Simulation summary

When wurtzite GaN with substitutional Zn on 18.8% of cations, charge-compensated by N vacancies on 6.25% of the N sublattice (zero stress, one Ga39Zn9N45 special quasirandom structure (SQS)) is calculated with PBEsol (remark: not checked against measurements; the gap is narrow, which makes responses unsure), the static k value perpendicular to the c-axis at fixed strain is 10.48 and the κ33 (static, fixed strain) is 11.72.

We ran HSE06 on r²SCAN+rVV10 geometries on HfO2 (Pca2₁) ((001) film, +2% biaxial strain, homogeneous switching with exchange of the polar and spacer layers) (remark: not checked against measurements; the path passes a structure below both polar states; may be too low, as this method's own top may lie elsewhere) and found that its ferroelectric switching energy barrier is 18.4 meV per formula unit.